Simulation summary

We ran LAK on ordered PdSi₀.₅Ge₀.₅ [No. 26] (1:1 superlattice) and found that its calculated VBM–CBM gap is 0.00 eV.
We ran rev-vdW-DF2 on a two-dimensional (2D) nanosheet of MoTe₂ (2L, θ = 180°, Te-over-hollow registry) and found that its calculated VBM–CBM gap is 1.07 eV.